DFT results

[r²SCAN] L12 MnNi3 (Pm-3m): formation energy = -0.2 eV per atom
[r²SCAN] Ag5In (Cmmm): formation energy = 0.0 eV per atom
[r²SCAN] Ca3Mg3In2Ga (P-62m): formation energy = -0.4 eV per atom
[r²SCAN] Nb2V4Fe3N3 (C2/c, no. 15): formation energy = -0.7 eV per atom